Crystal, Space group, Functional, Remark, Mixing energy relative to SiN2 and GeN2 in the Pa-3 structure [meV atom⁻¹]
SiGeN4, "P2_1/c, No. 14", optB88-vdW, doubtful: it includes the strain energy of another functional's geometry, 21.08